Simulation summary

Task: estimate the hybrid DFT (HSE06) result for Ga-site Si (site 3 of 3) in AlGa5P6 (P-4m2) (1 out of 20) (remark: doubtful).
Answer: total magnetization of the cell 0.000 Bohr magnetons and highest spin moment of any atom 0.000 Bohr magnetons

Task: estimate the r2SCAN+D3(BJ) result for C2Mo2NbW (P21).
Answer: mean density of states in a window of roughly ±0.4 eV centred on EF 0.474 states/eV per atom

Task: estimate the DFT-PBEsol result for Sr-site Sc (site 2 of 3) in FeMn2O9Sr3 (P3m1) (1 out of 9).
Answer: mean density of states in a window of roughly ±0.4 eV centred on EF 0.215 states/eV per atom, spin polarization P close to the Fermi level 38.84 %, total magnetization of the cell 13 Bohr magnetons and highest spin moment of any atom 3.024 Bohr magnetons

Task: estimate the DFT (r2SCAN) result for HfN6NbTi4 (Pm).
Answer: mean density of states in a window of roughly ±0.4 eV centred on EF 0.394 states/eV per atom

Q: What does PET-OMat-S (machine-learned potential) give for Al6La2Zn3(10-10) surface (P-62m) (t_film = 6.7 Å)?
A: The surface energy is 1.1 J m⁻².

Task: estimate the DFT (r2SCAN) result for Pt-site Ir (site 2 of 4) in Pt9SbSn2 (P4/mmm) (1 out of 18).
Answer: mean density of states in a window of roughly ±0.4 eV centred on EF 0.412 states/eV per atom

Task: estimate the PET-MAD-S 1.6 (machine-learned potential) result for BaScCuSe3 (P21/m).
Answer: enthalpy of formation -1.7 eV atom⁻¹

Q: What does DFT-PBEsol give for Ge2SiTi3Zr3 (P-62m)?
A: The average volume per atom is 17 Å^3/atom.

Q: What does r2SCAN-L give for vanadium-site Mo in MgO2V (I41/amd) (1 out of 8)?
A: The total magnetization of the cell is 1 Bohr magnetons and the highest spin moment of any atom is 2.487 Bohr magnetons.

Task: estimate the DFT (LDA) result for a neutral N interstitial in Ba6In2O (P21/c) (36-atom cell).
Answer: mean density of states in a window of roughly ±0.4 eV centred on EF 0.893 states/eV per atom

Q: What does vdW-DF2 give for AsN2SZr4(11-20) surface (P-6m2) (t_film = 5.1 Å)?
A: The mean density of states in a window of roughly ±0.2 eV centred on EF is 0.399 states/eV per atom.

Task: estimate the DFT (LDA) result for Bi substituting for Si in WSi (P4/nmm) (1 in 16).
Answer: mean density of states in a window of roughly ±0.4 eV centred on EF 0.302 states/eV per atom

Task: estimate the DFT (r2SCAN) result for Sn2Ge3SiC2 (Pm).
Answer: average volume per atom 20 Å^3/atom

Q: What does hybrid DFT (HSE06) give for Rh2Si (Pnma) (remark: doubtful: it includes the strain energy of another functional's geometry)?
A: The enthalpy of formation is -0.9 eV atom⁻¹.

Q: What does DFT-PBEsol give for HfRhScZn(110) surface (P4mm) (t_film = 6.9 Å)?
A: The mean density of states in a window of roughly ±0.2 eV centred on EF is 0.844 states/eV per atom.

Q: What does hybrid DFT (HSE06) give for α-CNb2(010) surface (Pnma) (t_film = 7.7 Å)?
A: The calculated energy band gap is 0.0 eV.
As measured, bulk NbC0.5 (alloy, orthorhombic) has a band gap of 0 eV (a metal, no gap).

Task: estimate the DFT-PBEsol result for Ba2CuSr2 (P4/mmm).
Answer: mean density of states in a window of roughly ±0.4 eV centred on EF 1.111 states/eV per atom, Voigt–Reuss–Hill shear modulus 8.43 GPa, polycrystalline Young's modulus (Hill) 21.44 GPa, single-crystal elastic constant C11 26.08 GPa, single-crystal elastic constant C12 12.17 GPa and single-crystal elastic constant C13 9.08 GPa

Task: estimate the r2SCAN+D3(BJ)+SOC result for AlCuSTe(010) surface (Cc) (t_film = 15.9 Å).
Answer: calculated Eg (direct) 1.708 eV

Task: estimate the vdW-DF-cx result for Au substituting for Ir in TiIrSi (Pnma) (1 in 8).
Answer: mean density of states in a window of roughly ±0.4 eV centred on EF 0.645 states/eV per atom

Q: What does hybrid DFT (HSE06) give for vanadium-site Mg in rhombohedral O3V2 (1 out of 16) (remark: doubtful: the cells may be in different spin or electronic states, so their differences needn't come from the stated change)?
A: The total magnetization of the cell is 27 Bohr magnetons.

Q: What does hybrid DFT (HSE06) give for a (110) film of PtZnIn (about 11 Å thick, with Ga for the outermost In)?
A: The calculated energy band gap is 0.0 eV.

Task: estimate the PET-OMat-S (machine-learned potential) result for Nb3Mo2CrC6 (C2/m).
Answer: ΘD (elastic) 673.1 K

Task: estimate the DFT (r2SCAN) result for the (110) surface of Hf3Au5 (P4/mmm) (7.4 Å film).
Answer: work function Φ 4.4 eV

Task: estimate the hybrid DFT (HSE06) result for N2Sc3Zn (P63/mmc).
Answer: mean density of states in a window of roughly ±0.4 eV centred on EF 0.342 states/eV per atom

Q: What does DFT (r2SCAN) give for P4V (C2/c)?
A: The smallest interatomic separation is 2.205 Å.

Task: estimate the hybrid DFT (HSE06) result for ordered Ba0.5Sr0.25Ca0.25Se0.25S0.75 (Pm) (remark: doubtful).
Answer: CBM effective mass 0.43 mₑ

Q: What does BLYP give for Cd5MgTe6(010) surface (Cm) (t_film = 13.7 Å)?
A: The calculated Eg (direct) is 1.493 eV.

Task: estimate the revTPSS result for Sc-site Hf in AlGeSc (P4/nmm) (1 out of 8).
Answer: mean density of states in a window of roughly ±0.4 eV centred on EF 0.466 states/eV per atom

Q: What does DFT (r2SCAN) give for N5NbTi2Zr2 (R-3m)?
A: The cell length a is 3.120 Å and the c-axis lattice parameter is 38.37 Å.

Q: What does PET-OMat-S (machine-learned potential) give for Pb substituting for Al (site 4 of 4) in Mo3Al8 (C2/m) (1 in 24)?
A: The substitution energy E_sub is 3.1 eV.

Task: estimate the DFT-PBEsol result for Ce2PbPd2(100) surface (P4/mbm) (t_film = 11.7 Å).
Answer: calculated energy band gap 0.0 eV

Task: estimate the DFT (LDA) result for Si-site Ru in 1T-SiTe2 (P-3m1) (1 out of 9).
Answer: mean density of states in a window of roughly ±0.4 eV centred on EF 0.544 states/eV per atom